First-principles data

* ordered In0.25Ga0.75Se0.75S0.25 (R3m, rhombohedral), Cd-for-Ga substitution (Cd_Ga) (next to 1 Ga and 3 S), 1 in every 12 substituted: DFT-LDA (remark: doubtful: it includes the strain energy of another functional's geometry) energy of substitution 0.8 eV
* Y6As2PTe3 (P-1, triclinic), Se-for-Te substitution (Se_Te) (site 2 of 2), 1 in every 9 substituted: DFT-LDA (remark: doubtful: it includes the strain energy of another functional's geometry) energy of substitution -0.7 eV
* Ca3NTe (R-3m, rhombohedral), Br-for-Te substitution (Br_Te), 1 in every 7 substituted: rMS-RPBEl (remark: doubtful: it includes the strain energy of another functional's geometry) energy of substitution 1.3 eV
* CaNi4Ga8 (C2/m, monoclinic), Ge-for-Ga substitution (Ge_Ga) (site 3 of 4), 1 in every 16 substituted: r²SCAN+rVV10 energy of substitution 0.6 eV
* Ni5AuCu2In4 (P3m1), Ag substituting for Cu (next to 3 Au, 5 In and 6 Ni), 1 in 6: r²SCAN energy of substitution 0.2 eV
* orthorhombic SiSe2 (Ibam), Cu substituting for Si, 1 in 12: r²SCAN+D3(BJ)-ATM (remark: doubtful: it includes the strain energy of another functional's geometry) energy of substitution 3.1 eV
* InAl4BAs6 (P3m1, trigonal), S-for-As substitution (S_As) (site 4 of 6), 1 in every 24 substituted: r²SCAN (remark: doubtful) energy of substitution 0.2 eV
* Pt2Cu (P3m1, trigonal), Pd-for-Pt substitution (Pd_Pt) (site 1 of 4), 1 in every 24 substituted: HSE energy of substitution 0.1 eV
* Hf2Ge (I4/mcm), Mg substituting for Hf, 1 in 16: optB88-vdW (remark: doubtful: it includes the strain energy of another functional's geometry) energy of substitution 1.8 eV
* Ag3SnSe3 (R-3, rhombohedral), Ga-for-Sn substitution (Ga_Sn), 1 in every 4 substituted: r²SCAN+SOC (remark: doubtful: it includes the strain energy of another functional's geometry) energy of substitution 0.0 eV
* Cd2Hg4Se3Te3 (Cm, monoclinic), Li-for-Hg substitution (Li_Hg) (next to 2 Se and 2 Te), 1 in every 12 substituted: HSE energy of substitution -0.6 eV
* BaPd6Sb4 (P-6m2, hexagonal), Bi-for-Sb substitution (Bi_Sb) (9-fold site), 1 in every 12 substituted: r²SCAN+rVV10 energy of substitution 0.6 eV
* La4AuBr5 (C2/m, monoclinic), I-for-Br substitution (I_Br) (site 2 of 3), 1 in every 15 substituted: GGA-PBEsol (remark: doubtful: it relaxed to a cell whose proportions differ from the given one's by over 8%) energy of substitution 0.4 eV
* Nb4ZnAlC2 (P-6m2, hexagonal), Ta-for-Nb substitution (Ta_Nb) (site 1 of 2), 1 in every 16 substituted: GGA-PBEsol energy of substitution 0.0 eV
* Pd9CuBi2 (P4/mmm), Sb substituting for Bi, 1 in 4: vdW-DF3-opt2 (remark: doubtful: it includes the strain energy of another functional's geometry) energy of substitution -0.5 eV
* Nb5Te4 (I4/m, tetragonal), Na-for-Nb substitution (Na_Nb) (12-fold site), 1 in every 15 substituted: GGA-PBEsol energy of substitution 2.2 eV